First-principles data

At the vdW-DF-cx level, ordered ZnTe<sub>0.5</sub>Se<sub>0.5</sub> in P-4m2 shows a ZnSe–ZnTe mixing energy (F-43m endmembers as reference) of 21.69 meV per atom.